crystal & system & method & remark & k$_{f}$,H/k$_{f}$,D at 125 °C & k$_{f}$,H/k$_{f}$,D at 400 °C & hydrogen-to-deuterium isotope effect on the backward reaction rate at 125 °C & hydrogen-to-deuterium isotope effect on the backward reaction rate at 400 °C \\
\hline
•Si≡Si3 defect near the SiO$_{2}$/Si(001) interface & 0.7 Å into the Si from interface 2, total charge 0, reaction: Si-F + H2O → Si-OH + HF & r2SCAN + harmonic transition-state theory & one path at one site in one model; only H's modes are counted, with one too many at the saddle; no tunnelling; not checked against measurements & 2.4 & 1.6 & 1.9 & 1.4 \\